Ni3Cu2Al5 (P4/mmm), +3% uniaxial strain along [110]; DFT-PBEsol; σ (uniaxial, tension positive) 4.898 GPa
Cr4C3N (Pm-3m); DFT-PBEsol (remark: not the ground state); density ρ 6.462 g/cc; mean NN distance 2.024 angstrom; a-axis lattice constant 4.047 angstrom; average nearest-neighbor distance at the 6-coordinate Cr site 2.024 angstrom
FeSi-type RuSi; DFT-PBE; bulk modulus K 208 GPa
Ba2CuO2Te (P4/mmm), -0.5% uniaxial strain along [001]; DFT-PBE; average transverse strain 0.078 %
Cd4Sb2O (I4/mmm); DFT (r2SCAN); atomic volume 23.0 Å³/atom
La2TiFeO6 (R-3), -2% biaxial strain in the (0001) plane; MS2; net magnetization 0.01 μB per atom
cubic BiAlO3, at 6 GPa; PBEsol+D3(BJ); calculated smallest valence-to-conduction band gap at the same k-point 1.892 eV
Zr4SSe6Te (P3m1); PBEsol+SOC; average DOS within approximately ±0.4 eV of the Fermi level 0.197 states/eV per atom